Computed values

## CsAgSiAs2 (C2/m, No. 12)
HSE06 results
calculated widest gap near the Fermi level: 1.230 eV
calculated gap between filled and empty levels: 1.230 eV